W-site Cr in free-standing 2H-WSe₂ single layer was studied in rev-vdW-DF2, where its stable charge state at midgap Fermi level equals 0.00 e.
Within hybrid DFT (HSE06), Mo-site Ru in free-standing 2H-MoS₂ single layer (remark: a charge is only barely stable) is found to have a stable charge state at midgap Fermi level of 0.00 e, a q_max (stable charge states) of 2 e and a lowest thermodynamically stable charge state of -1 e.